With r²SCAN+U+rVV10, we obtain for Mn₂AuBr₈ (C2/m) an EFG tensor eigenvalue V_zz for Au of 4.03 ×10²¹ V/m² and a gold electric field gradient (EFG) asymmetry parameter of 0.08.